Calculated properties

[HSE06 on r2SCAN geometries] a-InGaZnO₄ at a low density of 4.75 g/cm³, O atom (neighbours Zn at 1.92 Å (which has 4 O), In at 2.09 Å (4 O), In at 2.45 Å (6 O), In at 2.48 Å (5 O); 2.73 Å from the defect) at an O vacancy (charge +2; the missing O was bonded to 2 In and 1 Zn; nearest metals In at 2.2 Å, Zn at 2.3 Å, In at 2.4 Å, Ga at 3.2 Å and In at 3.5 Å) (remark: such values missed their lab check; a learned potential made the glass; includes a lasting rearrangement of the glass): ¹⁷O C_Q = 6.47 MHz, asymmetry parameter of the nuclear quadrupole interaction = 0.68
[HSE06 on r2SCAN geometries] In-Ga-Zn oxide (amorphous, 2:1:1 metal atomic ratio), O atom (bonded to 2 In and 1 Ga; 2.69 Å from the defect) at an O vacancy holding two H (charge +2; as one H on metal and a hydroxyl; the missing O was bonded to 2 In and 2 Zn; nearest metals Zn at 1.9 Å, In at 2.2 Å, In at 2.2 Å, Zn at 2.6 Å and Zn at 3.5 Å) (remark: such values missed their lab check; a learned potential made the glass): ¹⁷O C_Q = 5.26 MHz
[r2SCAN with semicore states] In-Ga-Zn oxide (amorphous, 10:1:1 metal atomic ratio), O atom (bonded to 2 In, 1 Ga and 1 Zn at 1.90 to 2.27 Å), defect-free, melt-quenched sample 3 (remark: such values missed their lab check; a learned potential made the glass): ¹⁷O C_Q = -3.05 MHz
[LAK on r2SCAN geometries] In-Ga-Zn oxide (amorphous, 2:3:1 metal atomic ratio), O atom (neighbours Ga at 1.84 Å (which has 4 O), In at 2.04 Å (6 O), In at 2.13 Å (6 O); 2.95 Å from the defect) at an O vacancy holding one H (charge +1; as H on metal; the missing O was bonded to 1 In and 2 Ga; nearest metals Ga at 1.8 Å, In at 2.2 Å, Ga at 2.9 Å, Ga at 3.4 Å and Ga at 3.6 Å) (remark: such values missed their lab check; a learned potential made the glass; includes a lasting rearrangement of the glass): ¹⁷O C_Q = 5.06 MHz, asymmetry parameter of the nuclear quadrupole interaction = 0.25
[r2SCAN with semicore states] In-Ga-Zn oxide (amorphous, 2:2:1 metal atomic ratio), O atom (bonded to 1 In, 1 Ga and 2 Zn at 1.87 to 2.21 Å), defect-free, melt-quenched sample 1 (remark: such values missed their lab check; a learned potential made the glass): ¹⁷O C_Q = 3.35 MHz
[LAK on r2SCAN geometries] amorphous In-Ga-Zn oxide (In:Ga:Zn = 1:1:4), O atom (bonded to 1 Ga and 2 Zn; 3.56 Å from the defect) at an O vacancy holding one H (charge -1; as H on metal; the missing O was bonded to 1 Ga and 2 Zn; nearest metals Ga at 1.9 Å, Zn at 2.0 Å, Zn at 2.5 Å, Zn at 3.5 Å and Zn at 3.6 Å) (remark: such values missed their lab check; a learned potential made the glass; metals trap two of the electrons, and in HSE06 such forms are almost never as stable as charge +1; includes a lasting rearrangement of the glass): ¹⁷O C_Q = 3.53 MHz